[transition-state theory on rev-vdW-DF2//r2SCAN+rVV10] bare Cu(111) surface, reaction C5H7O2* + NH3 → Hacac + NH2* at a full inhibitor layer of acetylacetone (enol) (bound by Hacac → C5H7O2* + ½ H2; 2.7 per nm²), in-plane cell area 1.48 nm², pressure of the gas 10 Pa (remark: r2SCAN+rVV10 missed its lab check on layers' densities and losses; includes a rearrangement of the surface; other bonds change too): Arrhenius activation energy of the reaction from the adsorbed state at 250 °C = 0.71 eV, log10 k_fwd (k_fwd in s⁻¹, adsorbed reactant) at 250 °C = 6.2
[transition-state theory on r2SCAN+rVV10] a-HfO₂ with 6.7 F/nm², reaction F* + BuSH → SBu* + HF (BuSH = butanethiol), in-plane cell area 1.19 nm², pressure of the gas 10 Pa (remark: this method missed its lab check on sticking probabilities; includes a rearrangement of the surface; one patch of a glass that a learned potential made; the slab has a lower form): Arrhenius activation energy of the reaction from the adsorbed state at 250 °C = 1.41 eV, log10 of the pre-exponential factor for the reaction from the adsorbed state in s⁻¹ at 250 °C = 12.7, log10 k_fwd (k_fwd in s⁻¹, adsorbed reactant) at 250 °C = -0.9
[transition-state theory on ωB97M-V//r2SCAN+rVV10] a-MoO₃ surface (4.1 OH nm⁻²) representing the native oxide of molybdenum, reaction [C4H9O3P]H* + HfCl4 → [C4H9O3P]HfCl3* + HCl at a full inhibitor layer of butylphosphonic acid (bound by BuPO3H2 + OH* → PC4H10O3* + H2O; 3.4 per nm²), in-plane cell area 1.46 nm², pressure of the gas 10 Pa (remark: not checked against measurements; a structure isn't fully relaxed; from a constrained structure, not a true saddle; one patch of a glass that a learned potential made; with estimated vibrations): Arrhenius activation energy of the reaction from the adsorbed state at 250 °C = 0.52 eV, log10 k_fwd (k_fwd in s⁻¹, adsorbed reactant) at 250 °C = 8.1
[transition-state theory on optB88-vdW//r2SCAN+rVV10] clean TiN(100), reaction MoF6 → MoF5* + F* at a full inhibitor layer of acetylacetone (enol) (bound by Hacac → C5H7O2* + ½ H2; 3.4 per nm²), in-plane cell area 1.78 nm², pressure of the gas 10 Pa (remark: not checked against measurements; each molecule is taken to wait as the bound ion; from a constrained structure, not a true saddle; its electronic state is in doubt; the adsorbed precursor is ionized, so this holds only at about one per cell; the top may be a constrained point on the way into the layer; with estimated vibrations): Arrhenius activation energy of the reaction from the adsorbed state at 400 °C = 1.66 eV, log10 k_fwd (k_fwd in s⁻¹, adsorbed reactant) at 400 °C = -0.3, log10 of forward reaction events per site per second at 400 °C, disregarding the reverse reaction = -1.3
[transition-state theory on optB88-vdW//r2SCAN+rVV10] amorphous SiO₂ with 4.1×10¹⁴ OH/cm², reaction O-H* + Ru(EtCp)2 → O-Ru(EtCp)* + EtCpH (Ru(EtCp)2 = bis(ethylcyclopentadienyl)ruthenium) at a full inhibitor layer of trimethoxy(phenyl)silane (bound by SiPh(OMe)3 + H* → SiC8H11O2* + CH4O; 2.1 per nm²), less one molecule per cell,, in-plane cell area 1.45 nm², pressure of the gas 10 Pa (remark: not checked against measurements; one patch of a glass that a learned potential made; the reference layer relaxed to a lower form; the slab has a lower form; with estimated vibrations): Arrhenius activation energy of the reaction from the adsorbed state at 250 °C = 1.71 eV, log10 k_fwd (k_fwd in s⁻¹, adsorbed reactant) at 250 °C = -3.6, log10 of the back-reaction rate constant in s⁻¹ at 250 °C = 6.9, kB T² d ln k_des/dT for the gaseous product at 250 °C = 1.88 eV, log10 of the rate coefficient for desorption of the gaseous product in s⁻¹ at 250 °C = -2.2, log10 of forward reaction events per site per second at 250 °C, disregarding the reverse reaction = -6.5
[transition-state theory on ωB97M-V//r2SCAN+rVV10] hydroxylated m-ZrO₂(1̄11) with 4.5 bridging OH/nm², reaction O-H* + HfCp2Cl2 → O-Hf(C5H5)Cl2* + CpH (HfCp2Cl2 = dichlorobis(cyclopentadienyl)hafnium), in-plane cell area 1.33 nm², pressure of the gas 10 Pa (remark: r2SCAN+rVV10 missed its lab check on sticking probabilities; a higher saddle may lie on the way; a lower path may exist; includes a rearrangement of the surface; other bonds change too; with estimated vibrations): Arrhenius activation energy of the reaction from the adsorbed state at 250 °C = 1.40 eV, log10 k_fwd (k_fwd in s⁻¹, adsorbed reactant) at 250 °C = -1.1
[transition-state theory on r2SCAN+rVV10] bare Ru(0001) surface, reaction Hf(OtBu)4 → C16H35HfO4* + H* (by C-H scission; Hf(OtBu)4 = tetrakis(tert-butoxo)hafnium) at a full inhibitor layer of butanal (bound by butanal → C4H7O* + ½ H2; 3.8 per nm²), less one molecule per cell,, in-plane cell area 1.57 nm², pressure of the gas 10 Pa (remark: not checked against measurements; with estimated vibrations): Arrhenius activation energy of the reaction from the adsorbed state at 250 °C = 0.71 eV, log10 of the pre-exponential factor for the reaction from the adsorbed state in s⁻¹ at 250 °C = 11.4, log10 k_fwd (k_fwd in s⁻¹, adsorbed reactant) at 250 °C = 4.5, log10 of the back-reaction rate constant in s⁻¹ at 250 °C = 5.8, log10 of the reaction probability per surface collision at 250 °C = -5.2
[transition-state theory on r2SCAN+rVV10] bare Mo(110) surface, reaction Mo(NMe2)4 → C8H23MoN4* + H* (by C-H scission; Mo(NMe2)4 = tetrakis(dimethylamido)molybdenum) at a full inhibitor layer of butanethiol (bound by BuSH → C4H9S* + ½ H2; 5.9 per nm²), less one molecule per cell,, in-plane cell area 1.54 nm², pressure of the gas 10 Pa (remark: not checked against measurements; a higher saddle may lie on the way; an unconfirmed saddle; its electronic state is in doubt; with estimated vibrations): Arrhenius activation energy of the reaction from the adsorbed state at 250 °C = 3.12 eV, log10 of the pre-exponential factor for the reaction from the adsorbed state in s⁻¹ at 250 °C = 9.4, log10 k_fwd (k_fwd in s⁻¹, adsorbed reactant) at 250 °C = -20.7
[transition-state theory on ωB97M-V//r2SCAN+rVV10] β-Si3N4(0001) with 6.0 OH and 6.0 NH per nm², reaction O-H* + Ru(EtCp)2 → O-Ru(EtCp)* + EtCpH (Ru(EtCp)2 = bis(ethylcyclopentadienyl)ruthenium) at a full inhibitor layer of (dimethylamino)trimethylsilane (bound by SiMe3(NMe2) + H* → SiC3H9* + C2H7N; 2.0 per nm²), less one molecule per cell,, 1.50 nm² cell, gas at 10 Pa (remark: not checked against measurements; from a constrained structure, not a true saddle; the slab has a lower form; with estimated vibrations): Arrhenius activation energy of the reaction from the adsorbed state at 250 °C = 1.62 eV, log10 k_fwd (k_fwd in s⁻¹, adsorbed reactant) at 250 °C = -2.4, log10 of the back-reaction rate constant in s⁻¹ at 250 °C = 12.2, log10 of the reaction probability per surface collision at 250 °C = -16.7
[transition-state theory on rev-vdW-DF2//r2SCAN+rVV10] amorphous Al₂O₃ with 7.2×10¹⁴ OH/cm², reaction O-H* + MoCp2H2 → O-MoH2(C5H5)* + CpH (MoCp2H2 = bis(cyclopentadienyl)dihydridomolybdenum) at a full inhibitor layer of acetylacetone (enol) (bound by Hacac + OH* → C5H7O2* + H2O; 3.6 per nm²), less one molecule per cell,, in-plane cell area 1.11 nm², pressure of the gas 10 Pa (remark: not checked against measurements; an unconfirmed saddle; one patch of a glass that a learned potential made; the slab has a lower form; with estimated vibrations): Arrhenius activation energy of the reaction from the adsorbed state at 250 °C = 2.48 eV, log10 k_fwd (k_fwd in s⁻¹, adsorbed reactant) at 250 °C = -11.6, log10 of the reaction probability per surface collision at 250 °C = -25.5
[transition-state theory on optB88-vdW//r2SCAN+rVV10] bare W(110) surface, reaction Mo(NMe2)4 → Mo(NMe2)3* + NMe2* (Mo(NMe2)4 = tetrakis(dimethylamido)molybdenum) at a full inhibitor layer of (dimethylamino)trimethylsilane (bound by SiMe3(NMe2) → SiC5H14N* + ½ H2; 2.0 per nm²), less one molecule per cell,, in-plane cell area 1.48 nm², pressure of the gas 10 Pa (remark: not checked against measurements; with estimated vibrations): Arrhenius activation energy of the reaction from the adsorbed state at 250 °C = 0.79 eV, log10 k_fwd (k_fwd in s⁻¹, adsorbed reactant) at 250 °C = 5.5, log10 of the back-reaction rate constant in s⁻¹ at 250 °C = 8.4, log10 of forward reaction events per site per second at 250 °C, disregarding the reverse reaction = 4.1
[transition-state theory on r2SCAN+rVV10] Si(100)-2×1:H, with a single H on every dimer atom, reaction Si-H* + RuCpEt(CO)2 → Si-RuEt(CO)2* + CpH (RuCpEt(CO)2 = dicarbonyl(cyclopentadienyl)(ethyl)ruthenium), in-plane cell area 1.18 nm², pressure of the gas 10 Pa (remark: this method missed its lab check on sticking probabilities): Arrhenius activation energy of the reaction from the adsorbed state at 250 °C = 1.79 eV, log10 of the pre-exponential factor for the reaction from the adsorbed state in s⁻¹ at 250 °C = 13.3, log10 k_fwd (k_fwd in s⁻¹, adsorbed reactant) at 250 °C = -4.0, log10 of the back-reaction rate constant in s⁻¹ at 250 °C = 6.9, log10 of the reaction probability per surface collision at 250 °C = -17.6
[transition-state theory on optB88-vdW//r2SCAN+rVV10] amorphous Ta₂O₅ with 4.7×10¹⁴ OH/cm², reaction C5H7O2* + H2 → Hacac + H* at a full inhibitor layer of acetylacetone (enol) (bound by Hacac + OH* → C5H7O2* + H2O; 3.1 per nm²), in-plane cell area 1.27 nm², pressure of the gas 10 Pa (remark: r2SCAN+rVV10 missed its lab check on layers' densities and losses; one patch of a glass that a learned potential made; the slab has a lower form): Arrhenius activation energy of the reaction from the adsorbed state at 250 °C = 1.26 eV, log10 k_fwd (k_fwd in s⁻¹, adsorbed reactant) at 250 °C = -1.8, kB T² d ln k_des/dT for the gaseous product at 250 °C = 1.10 eV, log10 of the rate coefficient for desorption of the gaseous product in s⁻¹ at 250 °C = 8.5, log10 of the reaction probability per surface collision at 250 °C = -18.8
[transition-state theory on optB88-vdW//r2SCAN+rVV10] AlN(0001) with a mixed 3:1 NH₂:NH₃ termination, one group on every top Al atom, reaction N-H* + Hf(NO3)4 → N-Hf(NO3)3* + HNO3, in-plane cell area 1.00 nm², pressure of the gas 10 Pa (remark: r2SCAN+rVV10 missed its lab check on sticking probabilities; a higher saddle may lie on the way; an upper limit; the adsorbed molecule has a nearly broken bond; the polar slab has an unscreened field): Arrhenius activation energy of the reaction from the adsorbed state at 250 °C = 1.69 eV, log10 k_fwd (k_fwd in s⁻¹, adsorbed reactant) at 250 °C = -2.7